DFT results

Calculations on the (001) facet of Co-Ni compound CoNi4 in I4/m (6.9 Å slab) with mBEEF (remark: doubtful: it includes the strain energy of another functional's geometry) yield a surface energy σ of 2.12 J m⁻².
With PET-OMat-S (machine-learned potential), we obtain for Cu4Hg2Si2S4Te3Se in P1 a Voigt–Reuss–Hill shear modulus of 23.08 GPa, a Young's modulus (Voigt–Reuss–Hill average) of 61.06 GPa, a max. Γ phonon freq. (computed cell) of 458.2 1/cm, a formation energy referenced to the C2 phases of Cu2HgSiS2Se2 and Cu2HgSiS2Te2 of 5.353 meV atom⁻¹, a ν_VRH of 0.323 and a polycrystalline P-wave velocity of 3.896 km s⁻¹.
Calculations on CsRbH2Cl4(100) surface in I422 (3.6 Å slab) with GGA-PBEsol yield a surface energy σ of 0.13 J m⁻².
With MS-B86bl, we obtain for a (010) film of Ta5Ru (about 14 Å thick ({110} on the underlying cubic axes), with Nb for the outermost Ta) a density of states N(E) averaged over approximately E_F ± 0.2 eV of 0.860 states/eV per atom.